Calculated properties

Task: estimate the r2SCAN result for Rh3Zn [Pm-3n].
Answer: mass density 10.96 g/cm3, energy relative to competing phases 277 meV/atom, cohesive energy E$_{c}$ 4.39 eV/atom and Fermi-level density of states 0.93 per eV per atom